1. orthorhombic ScCoC2 [Amm2]: GGA-PBEsol E_form -0.41 eV/atom
2. CaPb2SnTe4 [P4/mmm], +1.2% biaxial strain in the (001) plane: TPSS E_strain 3.043 meV atom⁻¹, average in-plane stress (tensile positive) 1.274 GPa
3. rhombohedral ZrMn3CoCu [R3m]: DFT-LDA (remark: doubtful: it includes the strain energy of another functional's geometry) energy relative to the composition-weighted average of ZrCo4Cu and ZrMn4Cu in their F-43m forms -0.776 meV atom⁻¹
4. trigonal Ni9InSb2 [P-3m1]: GGA-PBEsol electronic density of states near the Fermi level (within about 0.4 eV) 0.666 states/eV per atom, shear modulus (VRH average) 86.83 GPa, Hill-averaged Young's modulus 226.2 GPa, max. Γ phonon freq. (computed cell) 267.8 cm-1, energy relative to the composition-weighted average of Ni3In and Ni3Sb in their Pm-3m forms -34.58 meV atom⁻¹, Poisson's ratio νH in the Hill approximation 0.302
5. rhombohedral zinc indium selenide [R3m]: rVV10 elastic stiffness c44 8.01 GPa, Poisson's ratio νH in the Hill approximation 0.344
6. monoclinic BaAgAuSiSe4 [C2]: HSE cell volume per atom 27.5 Å3/atom
7. rhombohedral Rb2TaNbO6 [R3m]: r²SCAN elastic stiffness c11 227.8 GPa, elastic stiffness c12 77.13 GPa, elastic stiffness c13 40.41 GPa, elastic stiffness c33 231.5 GPa, elastic stiffness c44 25.52 GPa
8. orthorhombic Sr2OsRuFe2Si4 [C222]: PBEsol+DMFT (remark: not the ground state) theoretical E_gap 0.00 eV
9. trigonal TiSnSeTe3 [P3m1]: DFT-LDA electronic density of states near the Fermi level (within about 0.2 eV) 0.747 states/eV per atom
10. cubic Hf4GeC3 [Pm-3m]: PET-OMAD-S (machine-learned potential) shear modulus (VRH average) 117.2 GPa, Hill-averaged Young's modulus 300.3 GPa, max. Γ phonon freq. (computed cell) 447.0 cm-1, energy relative to the composition-weighted average of HfC and HfGe in their Fm-3m forms 393.7 meV atom⁻¹, Poisson's ratio νH in the Hill approximation 0.281, vL (polycrystal) 5.640 km s⁻¹
11. orthorhombic MgScTiCSn [Pmmm], uniaxially strained by +0.75% along [010]: r²SCAN+rVV10 cell volume per atom 16.8 Å3/atom
12. monoclinic B3AlSb4 [Pm]: PET-OMat-S+D3(BJ) (machine-learned potential) (remark: without LO-TO splitting) maximum zone-center phonon frequency (no LO-TO splitting) 578 cm-1
13. cubic YPt2In [Fm-3m], at the lattice parameters of ScPt2In: SCAN electronic density of states near the Fermi level (within about 0.2 eV) 0.390 states/eV per atom, avg. Fermi velocity vF 9.224 10⁵ m/s
14. InGaTe [P3m1], +2% uniaxial strain along [0001], other dimensions held: r²SCAN lowest q = 0 optical phonon frequency ν_opt (minus sign if imaginary) 61.89 cm-1
15. tetragonal BeZn3S4 [I-42m]: ωB97X theoretical E_gap 8.69 eV
16. tetragonal BaZn2AlSn [I4mm]: r²SCAN+SOC theoretical E_gap 0.00 eV
17. triclinic Ti2Ta2Cr [P-1]: MACE-MPA-0 (machine-learned potential) max. Γ phonon freq. (computed cell) 228.7 cm-1
18. trigonal Zr3Ti2NbN6 [P3m1]: DFT-LDA theoretical E_gap 0.00 eV
19. Y3CdAl3Ge2 [P-62m]: r²SCAN e-ph resistivity at room temperature (I ∥ ab) 59.91 μΩ-cm, c-axis resistivity due to electron-phonon scattering at room temperature 86.02 μΩ-cm, electron-phonon mass enhancement parameter λ 0.402, 300 K electron mean free path 5.078 nm
20. tetragonal MgHg4Se4Te [I-4m2]: GGA-PBEsol (remark: without LO-TO splitting) maximum zone-center phonon frequency (no LO-TO splitting) 272 cm-1
21. monoclinic InGaSTe [Pm]: GGA-PBEsol unit cell dimension a 4.803 Å, b 4.053 Å, lattice parameter c 10.60 Å, ρ 5.540 g/cm3, ⟨dNN⟩ 2.534 Å, angle between the a and c axes of the conventional cell 91.53 °
22. rhombohedral Al4NP2As [R3m]: GGA-PBEsol lowest q = 0 optical phonon frequency ν_opt (minus sign if imaginary) 66.36 cm-1
23. GaB3P3Sb [Cm]: r²SCAN E_form -0.15 eV/atom
24. monoclinic InZn2 [C2/m]: HSE theoretical E_gap 0.00 eV